[PBEsol ΔSCF on r²SCAN+rVV10 geometries] adsorbate-free Mo (110) facet, O atom (in C8H10O2Ru; bonded to C, and to 2 Mo of the surface) of reacted tricarbonyl(2,3-dimethylbutadiene)ruthenium (split into C8H10O2Ru (on Mo) and CO (on Mo)), coverage 0.89 × 10¹⁴ cm⁻² (remark: not checked against measurements; other products may be lower): core-level O 1s binding-energy shift (relative to O bonded to C in gaseous Ru(dmbd)(CO)3, after adding the adsorbate-free surface's work function) = -3.02 eV
[HSE06 ΔSCF on r²SCAN geometries] InGaZnO₄ with an amorphous structure, O atom (neighbours Zn at 2.01 Å (which has 5 O), In at 2.08 Å (5 O), In at 2.16 Å (5 O), Ga at 2.16 Å (4 O); 2.57 Å from the defect) at an O vacancy holding one H (charge +1; as H on metal; the missing O was bonded to 1 In, 2 Ga and 1 Zn; nearest metals Ga at 1.9 Å, Zn at 2.1 Å, In at 2.3 Å, Ga at 2.5 Å and Ga at 2.9 Å) (remark: not checked against measurements; a learned potential made the glass; without the cell's charged background, about 0.2 eV higher per unit of positive charge): core-level O 1s binding-energy shift (relative to its element's mean in the defect-free film) = -0.12 eV
[r²SCAN ΔSCF] monoclinic hafnium oxide, O monovacancy (V_O), charge +2, on the O site with 3 Hf at 2.04 to 2.14 Å, atom: O with 4 Hf at 2.08 to 2.40 Å, 2.1 Å from the defect (remark: such values missed their lab check): core-level O 1s binding-energy shift (relative to the same site in the perfect crystal) = 0.88 eV, core-level O 1s binding-energy shift (relative to the mean over O's sites in the perfect crystal) = 1.13 eV, initial-state part of the O 1s shift (relative to the same site in the perfect crystal) = 0.94 eV, final-state (screening) part of the O 1s shift (relative to the same site in the perfect crystal) = -0.06 eV
[r²SCAN ΔSCF] monoclinic zirconia, substitutional As on the O site (As_O), charge +1, on the O site with 3 Zr at 2.05 to 2.16 Å, atom: O with 1 As at 1.97 Å and 3 Zr at 2.13 to 2.35 Å, 2.0 Å from the defect (remark: such values missed their lab check): core-level O 1s binding-energy shift (relative to the same site in the perfect crystal) = 1.01 eV, core-level O 1s binding-energy shift (relative to the mean over O's sites in the perfect crystal) = 0.78 eV, initial-state part of the O 1s shift (relative to the same site in the perfect crystal) = 1.31 eV, final-state (screening) part of the O 1s shift (relative to the same site in the perfect crystal) = -0.30 eV
[r²SCAN ΔSCF] alpha-quartz silica [P3₂21, #154], Si self-interstitial (Siᵢ), charge +4, atom: O with 3 Si at 1.73 to 1.80 Å, 1.8 Å from the defect (remark: such values missed their lab check; an unsure alignment): core-level O 1s binding-energy shift (relative to the perfect crystal) = 5.38 eV, initial-state part of the O 1s shift (relative to the perfect crystal) = 5.68 eV
[RPBE ΔSCF on r²SCAN+rVV10 geometries] adsorbate-free W (110) facet, O atom (in C8H10O2Ru; bonded to C, and to 2 W of the surface) of reacted tricarbonyl(2,3-dimethylbutadiene)ruthenium (split into C8H10O2Ru (on W) and CO (on W)), coverage 0.88 × 10¹⁴ cm⁻² (remark: not checked against measurements; other products may be lower): core-level O 1s binding-energy shift (relative to O bonded to C in gaseous Ru(dmbd)(CO)3, after adding the adsorbate-free surface's work function) = -3.01 eV
[r²SCAN ΔSCF on r²SCAN+rVV10 geometries] amorphous Al₂O₃ bearing 7.2 OH groups per square nanometer, O atom (in C2H4O; bonded to C, and to 2 Al of the surface) of reacted MeCHO (bonded to the surface, from which H2O came loose), coverage 0.90 × 10¹⁴ cm⁻² (remark: not checked against measurements; one small patch, and a learned potential made the glass; the surface is metastable, as it has a lower form; other products may be lower): core-level O 1s binding-energy shift (relative to O bonded to C in gaseous MeCHO) = -1.50 eV, initial-state part of the O 1s shift (relative to O bonded to C in gaseous MeCHO) = 0.34 eV, final-state (screening) part of the O 1s shift (relative to O bonded to C in gaseous MeCHO) = -1.84 eV
[HSE06 ΔSCF on r²SCAN geometries] amorphous 5:1:3 indium-gallium-zinc oxide, O atom (neighbours In at 2.08 Å (which has 5 O), In at 2.16 Å (6 O), In at 2.19 Å (5 O), In at 2.33 Å (6 O); 2.54 Å from the defect) at an O vacancy (charge 0; the missing O was bonded to 3 In and 1 Zn; nearest metals Zn at 1.6 Å, In at 2.0 Å, In at 2.2 Å, In at 2.4 Å and In at 3.6 Å) (remark: not checked against measurements; a learned potential made the glass; it may ionize in a larger cell): core-level O 1s binding-energy shift (relative to its element's mean in the defect-free film) = 0.03 eV